DFT results

With DFT (PBEsol), we obtain for the band of the antisymmetric N-H stretch of NH2 bonded to two Hf (4 modes per cell) on aminated monoclinic HfO2(001), with 3.8 bridging NH2 and 3.8 bridging OH per nm² (cell area 1.1 nm²) a mean length of the stretching bonds of 1.024 Å.
With r2SCAN+rVV10, we obtain for the band of the Ge-H stretch of GeH bonded to two Ge (one mode per cell) at the reacting site after the step GeH3* → GeH* + H2(g) (at two bonded surface atoms (Ge-GeH3 and Ge-H)) on Ge(110) covered with hydrogen except at the reacting site (cell area 1.4 nm²) (remark: the product may have lower forms) a mean length of the stretching bonds of 1.585 Å and a Cartesian force constant between the bond's two atoms (along the bond) of 13.0 eV/Å².
With DFT (PBEsol), we obtain for the band of the symmetric Si-Cl stretch of Cl bonded to Si (mixed with the skeletal bend at SiH bonded to two Cl and O; one mode per cell) at the reacting site before the step O-SiHCl2* + H2O → O-SiHCl(OH)* + HCl (earlier: SiHCl3 binds at O-H and loses Cl as HCl) on a-SiO2 terminated by OH at an areal density of 4.1 nm⁻² (cell area 1.5 nm²) (remark: one small patch, and a learned potential made the glass) a mean length of the stretching bonds of 2.059 Å.
With DFT (PBEsol), we obtain for the band of the Ru-C stretch of CH bonded to two C and Ru (mixed with the motion of the slab's own bonds; Ru-Si stretch of Si bonded to Ru and four Si; the lower in wavenumber of 2 such; one mode per cell) at the reacting site after the step Si-H* + RuCp2 → Si-Ru(C5H5)* + CpH on Si(100)-(2×1), with one H on each dimer atom (1.2 nm² cell) (remark: the product may have lower forms) a mean length of the stretching bonds of 2.208 Å.
With rev-vdW-DF2, we obtain for the band of the O-H stretch of OH bonded to three In (3 modes per cell) on (111)-oriented bixbyite In2O3 with a hydroxylated surface (bridging OH: 3.4 nm⁻²) (cell area 1.8 nm²) a mean length of the stretching bonds of 0.974 Å.
With DFT (PBEsol), we obtain for the band of the O-Si stretch of SiH2 bonded to Cl and O (one mode per cell) at the reacting site after the step O-H* + SiH2Cl2 → O-SiH2Cl* + HCl on hydroxylated (0001) surface of α-Al2O3 at a bridging OH coverage of 15.3 nm⁻² (cell area 1.4 nm²) (remark: the product may have lower forms) a mean length of the stretching bonds of 1.623 Å.
With DFT (PBEsol), we obtain for the band of the N-H stretch of hydrogen-bonded NH2 bonded to Hf and Si (one mode per cell) at the reacting site after the step N-H* + Hf(OMe)4 → N-Hf(OMe)3* + MeOH on β-Si3N4(0001) surface terminated with 6.0 NH2 and 6.0 NH per nm² (cell area 1.5 nm²) (remark: the product may have lower forms) a mean length of the stretching bonds of 1.041 Å.
Calculations on the band of the symmetric N-C stretch of CH3 bonded to N (mixed with the rock of CH3 bonded to N; 3 modes per cell) at the reacting site after the step Si-H* + Hf(NMe2)4 → Si-Hf(NMe2)3* + HNMe2 on Si0.5Ge0.5(100)-(2×1), with one H on each dimer atom (1.2 nm² cell) with rev-vdW-DF2 (remark: one random arrangement of the alloy; the product may have lower forms) yield a mean length of the stretching bonds of 1.455 Å.
With rev-vdW-DF2, we obtain for the band of the symmetric Si-C stretch of CH3 bonded to Si (one mode per cell) at the reacting site after the step O-H* + SiMe3(NMe2) → O-SiMe3* + HNMe2 on hydroxylated MgO(111), with 13.1 bridging OH per nm² (cell area 0.9 nm²) (remark: the product may have lower forms) a mean length of the stretching bonds of 1.902 Å.
With rev-vdW-DF2, we obtain for the band of the O-H stretch of OH bonded to Ga and In (2 modes per cell) on a-InGaZnO4 terminated by OH at an areal density of 6.9 nm⁻² (cell area 1.2 nm²) (remark: one small patch, and a learned potential made the glass) a mean length of the stretching bonds of 0.974 Å.
Calculations on the band of the symmetric N-H stretch of weakly hydrogen-bonded NH2 bonded to Al (6 modes per cell) on NH2/NH3-terminated AlN(0001) (3:1 ratio, all surface Al atoms capped) (cell area 1.0 nm²) with r2SCAN+rVV10 (remark: the slab has an unscreened polarization field) yield a mean length of the stretching bonds of 1.012 Å, a Cartesian force constant between the bond's two atoms (along the bond) of 41.3 eV/Å² and a hydrogen-bond length from H to N of 2.34 Å.
Calculations on the band of the Zn-O stretch of OH2 bonded to Zn (mixed with the skeletal bend at Zn bonded to four O; 4 modes per cell) on hydroxylated wurtzite ZnO(10-10), with 3.0 terminal OH, 3.0 bridging OH and 3.0 H2O per nm² (1.3 nm² cell) with rev-vdW-DF2 yield a mean length of the stretching bonds of 2.036 Å.
With DFT (PBEsol), we obtain for the band of the Hf-Cl stretch of Cl bonded to Hf (the lower in wavenumber of 2 such; 2 modes per cell) at the reacting site after the step HfCl4 → HfCl3* + Cl* on bare GaAs(110) (cell area 1.4 nm²) (remark: the product may have lower forms) a mean length of the stretching bonds of 2.319 Å.
Calculations on the band of the Si-C stretch of CH bonded to C and Si (mixed with the motion of the slab's own bonds; 2 modes per cell) at the reacting site after the step C2H2(g) → C2H2* (at the two atoms of one dimer (bare Si and bare Si)) on otherwise H-covered 3C-SiC(001)-2×1 (cell area 1.5 nm²) with rev-vdW-DF2 (remark: the product may have lower forms) yield a mean length of the stretching bonds of 1.911 Å.
Calculations on the band of the C-H stretch of CH2 bonded to C and three Ru (the higher in wavenumber of 2 such; one mode per cell) at the reacting site before the step Et* + H* → C2H6 (earlier: C2H6 dissociates at a bond to H) on clean Ru(0001) (cell area 1.0 nm²) with DFT (PBEsol) yield a mean length of the stretching bonds of 1.187 Å.